Calculated properties

SH/H-terminated Ge(100)-(2×1) (one of each per dimer, all SH on the same side of the dimer row), surface Ge atom (bonded to 4 Ge; 3.4 Å below the surface's top heavy atom; one of 8 alike) by HSE06 ΔSCF on r²SCAN+rVV10 geometries (remark: its lab check passed, but had no case like this; a 3p hole stands in for the 3d one) -> germanium 3d5/2 ionisation energy referred to the vacuum level and calibrated against one measured line 34.21 eV, XPS chemical shift of Ge 3d5/2 from the substrate component -0.03 eV
gaseous IrCp(C2Me2)(CO), name: (2-butyne)(carbonyl)(cyclopentadienyl)iridium by ωB97M-V//ωB97X-D3(BJ) -> ΔE_relax (cation, neutral geometry → cation geometry) -0.65 eV
Si, In_Si defect, charge 0, spin 1/2, about Cs symmetry, nucleus: In with 4 Si at 2.52 to 2.60 Å, part of the defect, 2.6 Å from the atom with the most spin by DD-PBE0 on HSE06 geometries (remark: the cell is far too small for this state) -> integrated spin magnetization in the atom's Voronoi volume 0.056 electrons
C solute at the Σ11 (332)/[1-10] symmetrical tilt grain boundary of bcc Mo, one solute per 0.93 nm² of boundary area by r2SCAN meta-GGA (remark: not checked against measurements) -> solute segregation energy at the fracture surface, lowest-energy site of both surfaces, relative to an interstitial site in bulk Mo (negative means attraction to the surface) -1.46 eV
a-SiO2 functionalized with OH at 4.1 groups/nm², O atom (in a molecule with no bond to the surface; bonded to S; accepting an H bond from O; one of 2 alike) of intact adsorbed MeSO3H, adsorbed at a surface density of 0.69 × 10¹⁴ per cm² by HSE06 ΔSCF on r²SCAN+rVV10 geometries (remark: its lab check passed, but had no case like this; one small patch, and a learned potential made the glass; the surface is metastable, as it has a lower form) -> O 1s core ionization energy (relative to the vacuum level of the surface with no adsorbate, calibrated using one experimental peak) 537.82 eV, XPS chemical shift of O 1s from the substrate component -0.35 eV
amorphous InGaZnO4 of low density (4.75 g/cm³), O atom (bonded to 1 In, 1 Ga and 2 Zn at 1.91 to 2.17 Å), defect-free, quenched sample 4 by r²SCAN with semicore states (remark: such values missed their lab check; a learned potential made the glass) -> electric quadrupole coupling constant C_Q of the O-17 nucleus 3.29 MHz
ZnTe [F-43m], slip by 1/2[1-10] on (111), in the shuffle set by r2SCAN meta-GGA (remark: not checked against measurements) -> γ_us (normal and lateral relaxation) 688 mJ/m², fraction of the full slip at which the generalized stacking fault energy peaks, also relaxed laterally 0.5
amorphous indium gallium zinc oxide with an atomic ratio of In:Ga:Zn = 4:1:1, O atom (bonded to 2 In and 1 Ga; 3.58 Å from the defect) at an O vacancy (charge +2; the missing O was bonded to 3 In and 1 Ga; nearest metals In at 2.2 Å, In at 2.4 Å, Ga at 2.6 Å, In at 2.8 Å and In at 3.8 Å) by r2SCAN meta-GGA (remark: not checked against measurements; a learned potential made the glass; without the cell's charged background, about 0.2 eV higher per unit of positive charge; with the core hole its sign may differ) -> initial-state O 1s binding energy relative to the average for oxygen in the defect-free film -0.18 eV, initial-state ΔBE(O 1s) vs. the same atom without the defect -0.03 eV
wurtzite GaN [P63mc], interstitial Mo, net spin 3 μB at charge +3 and 2 μB at charge +2 by HISS + one-dimensional multiphonon theory with HSE06 coupling (remark: from an extrapolated curve; other routes probably dominate; such values missed their lab check badly, and real capture can be far faster) -> electron trapping cross-section at 300 K, direct multiphonon mechanism, trap charge +3 before capture 3.9e-20 cm²
clean tungsten (110) surface, trimethylaluminium adsorbed on a full inhibitor layer of bis(dimethylamino)dimethylsilane (bound by SiMe2(NMe2)2 → SiC4H12N* + C2H6N*; 1.3 per nm²), less one molecule per cell,, 1.48 nm² periodic slab model by transition-state theory on rev-vdW-DF2//r²SCAN+rVV10 (remark: not checked against measurements; with estimated vibrations) -> Arrhenius desorption activation energy of the intact molecule at 250 °C 1.90 eV, log10 of the molecular desorption rate constant in s⁻¹ at 150 °C -3.4, log10 of the molecular desorption rate constant in s⁻¹ at 250 °C 1.0, log10 of the molecular desorption rate constant in s⁻¹ at 350 °C 3.9
clean (010) facet of β-Ga2O3, reaction Ga* + 3 HCl(g) + PMe3(g) → Ga vacancy holding 3 H + GaCl3(PMe3)(g) at a top Ga atom (originally bonded to 3 O), in-plane supercell area: 1.37 nm2 by ωB97M-V//r²SCAN+rVV10 (remark: not checked against measurements; the surface is metastable, as it has a lower form) -> overall ΔE per removed atom -5.44 eV
neutral O atom interacting with a neutral Rb atom in vacuum, lowest electronic state found, head-on collision, vs. center-of-mass energy by scalar-relativistic Hartree-Fock (remark: not checked against measurements) -> distance of closest approach at 1000 eV 0.4248 Å, distance of closest approach at 3000 eV 0.275 Å
gaseous OsOF2, name: difluorooxoosmium by ωB97M-V//ωB97X-D3(BJ) (remark: not checked against measurements) -> vertical ionization energy 10.13 eV, IP_ad 9.94 eV, EA (vertical) 1.69 eV, electron affinity E(optimized neutral) − E(optimized anion) 2.32 eV
Ir [Fm-3m], interstitial O, most stable site, O next to 4 Ir, O taken from O2 gas by PBEsol on rescaled r²SCAN geometries (remark: the same calculation in r2SCAN missed its lab check on heats of solution) -> solution energy E_sol excluding zero-point energy 2.39 eV, impurity solution energy after r2SCAN zero-point correction 2.46 eV
gaseous WS2, name: tungsten disulfide by PBE0-D3(BJ)//ωB97X-D3(BJ) (remark: not checked against measurements) -> vertical detachment energy of the anion 3.00 eV
gaseous Cu2C4H6O4 in the saturated vapor over solid Cu(OAc), polymeric chains, space group P21/m, 4 formula units in the primitive cell by PBE0-D4//rev-vdW-DF2 (remark: the same calculation in rev-vdW-DF2 missed its lab check on differences between like compounds; melting and decomposition are ignored; this method overstates metal-organics' vapor pressures, on average over tenfold; a free molecule has an imaginary mode) -> mole fraction in the saturated vapor at a total pressure of 1 Torr 1